Computed values

Os (space group P6₃/mmc, No. 194), free-standing wire, 0.95 nm across and running along [10-10],, temperature 300 K, axial current flow, 24 atoms in the 1D unit cell / RPBE on rescaled r2SCAN geometries (remark: not checked against measurements; functionals differ widely on its moments) / G_ball (ΔEF = -0.2 eV): 5.72 G₀ / G_ball (ΔEF = -0.1 eV): 5.51 G₀ / G_ball (ΔEF = +0.1 eV): 6.40 G₀ / G_ball (ΔEF = +0.2 eV): 6.02 G₀
dimerized Si₀.₅Ge₀.₅(100)-(2×1) with all dimer atoms singly capped by hydrogen, etch step (*GeH)(*Si)2SiF + HF(g) → (*Si)2SiF2 + *GeH2 (HF breaking the Si-Ge dimer bond), Si site with initial bond lengths Si–F 1.62 Å, Si–Si 2.35 and 2.36 Å, Si–Ge 2.46 Å, cleavage of the 2.46 Å bond, 1.22 nm² surface cell / HSE06-D3(BJ)//r2SCAN+rVV10 (remark: not checked against measurements; one random arrangement of the alloy) / pre-reaction adsorption energy (negative = favorable): -0.34 eV / energy of the product state with respect to the non-interacting reactants: -1.33 eV
AlH₂F* -> AlH₂* + F* on γ-TiAl(110) with Al termination / harmonic transition-state theory on r2SCAN+rVV10//rev-vdW-DF2 (remark: the same calculation in rev-vdW-DF2 missed its lab check on barriers; the slab's lower magnetic state isn't used) / log10 of the backward rate constant in site⁻¹ s⁻¹ at 300 °C and unit coverages: 11.6 / log10 of the reactive sticking coefficient at 300 °C: 0.0
polar orthorhombic ZrO₂ with Ge substituting for 6.25% of the cations, (001) film, 0% epitaxial strain, one Zr₃₀Ge₂O₆₄ SQS supercell / DFT-LDA (remark: not checked against measurements) / ⟨ε^S⟩, static relative permittivity: 25.8 / clamped out-of-plane dielectric constant of the film (static): 29.2 / one third of the trace of the optical dielectric tensor: 5.44 / clamped static relative permittivity along a (long axis): 20.4 / ε22(0), electronic plus ionic, at fixed strain: 27.8 / low-frequency dielectric constant along [001], the polar axis, at constant strain: 29.2
D019 WIr₃, structure optimized with r2SCAN / r2SCAN + Boltzmann transport with a constant mean free path (remark: this method missed its lab check; the bands' parts of the mean Hall coefficient nearly cancel, so unequal scattering could change even its sign) / apparent carrier concentration from the magnitude of the mean Hall coefficient at 295 K: 11.6 ×10²² cm⁻³ / Hall mobility per nm of mean free path at 295 K: 0.518 cm2/V·s
clean AlN(10-10), Al atom (in CH3AlCl; bonded to C and Cl, and to 2 N and Al of the surface) of reacted AlMe2Cl (split into CH3AlCl (on Al and N) and CH3 (on Al)), coverage 1.08 × 10¹⁴ cm⁻² / r2SCAN ΔSCF on r2SCAN+rVV10 geometries (remark: its lab check passed, but had no case like this; its calibration, in a metal, may not carry over; other products may be lower) / Al 2p3/2 XPS peak position on a binding-energy scale zeroed at the adsorbate-free surface's vacuum level and calibrated with one measured line: 78.87 eV
non-crystalline InGaZnO₄, O atom (bonded to 2 In and 1 Ga; 1.43 Å from the defect) at interstitial H (charge +1; as a hydroxyl; nearest metals Ga at 2.3 Å, In at 2.7 Å, In at 2.8 Å, Ga at 2.8 Å and In at 3.0 Å) / r2SCAN meta-GGA (remark: such values missed their lab check; a learned potential made the glass) / oxygen-17 quadrupolar coupling C_Q: 3.31 MHz / asymmetry parameter η of the electric field gradient tensor: 0.25
two-atom system of uncharged Co and Cu in free space, lowest state found, E(AB) − E(A) − E(B) / scalar-relativistic LDA (remark: not checked against measurements) / pair potential V(r) at r = 2 Å: -2.551 eV
Σ15 (5-12)[11-2] symmetric tilt grain boundary in diamond-cubic Si / DFT (PBEsol) (remark: from thin grains and few k-points, so it can be tenths of an eV off; may depend on the cell's size) / highest occupied level relative to the bulk valence band maximum: -0.10 eV / lowest unoccupied level relative to the bulk CBM: 0.17 eV
rutile GeO2 (space group P42/mnm) / DFT (PBEsol) / d_Ge–O (4 nearest O): 1.90 angstrom / spring constant along the Ge–O axis for each of the 4 nearest O atoms: 8.0 eV/Å² / distance from Ge to each of its 5th through 6th closest O neighbors: 1.93 angstrom / Ge–O stretching force constant for the 5th to 6th nearest O atoms: 5.4 eV/Å²
CH₃N(CH₃)CH₂CH₂NCH₂* on Si-terminated CoSi₂(111) / detailed balance with unit sticking on r2SCAN+rVV10//rev-vdW-DF2 (remark: the same calculation in rev-vdW-DF2 missed its lab check on binding energies) / log10(k_des/s⁻¹) at 200 °C: -3.8 / log10(k_des/s⁻¹) at 300 °C: 0.5 / log10(k_des/s⁻¹) at 400 °C: 3.4
amorphous In-Ga-Zn oxide (In:Ga:Zn = 1:3:6), In atom (neighbours O at 2.04, 2.09, 2.13, 2.16 and 2.21 Å; nearest metal Ga at 2.99 Å; 4.52 Å from the defect) at an O vacancy (charge +1; the missing O was bonded to 4 Zn; nearest metals Zn at 1.8 Å, Zn at 2.1 Å, Zn at 2.7 Å, Zn at 2.8 Å and Ga at 3.5 Å) / HSE06 on r2SCAN geometries (remark: a learned potential made the glass; this form is never the stable one in HSE06) / s-channel spin population in the atom's projector augmented-wave sphere: 0.004 electrons / spin-up minus spin-down p occupancy of the atom's PAW sphere: 0.003 electrons / d spin density integrated over the atom's PAW sphere: 0.001 electrons
amorphous Al₂O₃ bearing 7.2 OH groups per square nanometer, surface O atom (bonded to H and 2 Al; donating an H bond to O; 2.5 Å below the adsorbate-free surface's top heavy atom) beside intact adsorbed AlCl3, coverage 0.90 × 10¹⁴ cm⁻² / PBEsol ΔSCF on r2SCAN+rVV10 geometries (remark: its lab check passed, but had no case like this; one small patch, and a learned potential made the glass; the surface is metastable, as it has a lower form; a bond of the surface opens) / O 1s XPS peak position on a binding-energy scale zeroed at the adsorbate-free surface's vacuum level and calibrated with one measured line: 537.92 eV / O 1s chemical shift referenced to the substrate's own O 1s line: 1.87 eV
hydroxylated m-HfO₂(-111) with terminal and bridging OH coverages of 2.3 and 2.3 nm⁻², C atom (in C13H17HfO; bonded to 3 C and Hf; one of 2 alike) of the adsorbed product of the step O-H* + Hf(MeCp)2Me(OMe) → O-Hf(MeCp)2(OMe)* + CH4, coverage 0.76 × 10¹⁴ cm⁻² / r2SCAN ΔSCF on r2SCAN+rVV10 geometries (remark: its lab check passed, but had no case like this; the product may have lower forms) / C 1s XPS peak position on a binding-energy scale zeroed at the adsorbate-free surface's vacuum level and calibrated with one measured line: 289.93 eV
on-surface decomposition Al(CH₃CH(CH₂)CH₃)* → Al* + CH₃CH(CH₂)CH₃* over Al/Rh-terminated RhAl(110) / harmonic transition-state theory on rev-vdW-DF2 (remark: this method missed its lab check on barriers) / 200 °C forward rate constant, log10(k/s⁻¹): -2.0 / 300 °C forward rate constant, log10(k/s⁻¹): 0.5 / 400 °C forward rate constant, log10(k/s⁻¹): 2.2 / log10 of the backward rate constant in site⁻¹ s⁻¹ at 300 °C and unit coverages: 7.9
the reaction Ru(dmpd)* + O* → Ru(CH3C(CH2)CC(CH2)CH3)* + OH* on Ru(10-11), dmpd: 2,4-dimethylpentadienyl / rev-vdW-DF2 / C–H distance in the transition state, breaking bond: 1.37 angstrom / length of the forming H-O bond in the transition state: 1.33 angstrom / modulus of the imaginary harmonic frequency of the transition structure on a rigid slab: 1452 cm^-1 / net QTAIM charge on the adsorbate in the transition state: -1.04 e / zero-point energy correction to the forward activation energy: -0.19 eV